Within GW (G0W0@PBE), SnSiC2 (P63mc) (on the lattice of PbSiC2) is found to have a calculated min. direct gap of 2.619 eV.
Within PBEsol, Au3 K2 (Immm, orthorhombic) (+1.2% biaxial strain in the (001) plane) is found to have an average DOS within approximately ±0.2 eV of the Fermi level of 0.207 states/eV per atom and a direction-averaged in-plane stress σ_ip (positive for tension) of 1.660 GPa.
Within PBEsol, Bi1 Cu1 Te2 (R-3m, rhombohedral) is found to have an average DOS within approximately ±0.2 eV of the Fermi level of 0.347 states/eV per atom and an average v_F of 7.105 10⁵ m/s.
Within PBE, RbTl2Bi (Fm-3m) (+0.8% biaxial strain in the (001) plane) is found to have an average DOS within approximately ±0.2 eV of the Fermi level of 0.181 states/eV per atom, an average v_F of 5.614 10⁵ m/s, an E_strained − E_unstrained of 0.211 meV/atom and a direction-averaged in-plane stress σ_ip (positive for tension) of 0.172 GPa.